DFT results

[r²SCAN] Cd5Mg3S7Te in Cm: electron effective mass = 0.21 m_0
[LDA] Fe4Pt3Pd in Pmmm: magnetic moment = 1.61 Bohr magnetons per atom
[HSE06] Ta3Pd in Pm-3n: density of electronic states g(E) within roughly 0.2 eV on either side of the Fermi level = 0.772 states/eV per atom, shear modulus (VRH average) = 99.52 GPa, polycrystalline Young's modulus (Hill) = 259.7 GPa, single-crystal elastic constant C11 = 437.7 GPa, single-crystal elastic constant C12 = 114.2 GPa, single-crystal elastic constant C44 = 71.12 GPa
[r²SCAN] ordered GeSe0.6Te0.4 in C2/m, at 1.5 GPa: V/N = 23.3 Å3/atom
[TASK] K2NiF4-type Ca2GeO4 in I4/mmm, +1.5% biaxial strain in the (100) plane: mh* (harmonic average over directions) = 1.401 m_0, median optical transition energy = 11.32 eV
[SevenNet-0 (machine-learned potential)] MgGa2O4 in Pnma: shear modulus (VRH average) = 70.01 GPa, polycrystalline Young's modulus (Hill) = 184.5 GPa, Poisson's ratio (Hill) = 0.318, longitudinal wave speed cL in a polycrystal = 6.906 km/s, transverse sound velocity vt of the polycrystalline aggregate = 3.569 km/s, ΘD (elastic) = 555.3 K
[PBEsol] ZrTaGaC in P-3m1, P-3m1 order with 17% unlike pairs: V/N = 15.2 Å3/atom
[PBEsol] ordered K0.5Rb0.5CdIrCl6 in C2, -1% uniaxial strain along [100]: strain energy Es = 0.221 meV atom⁻¹, longitudinal stress in uniaxial tension (+) or compression (−) = -0.143 GPa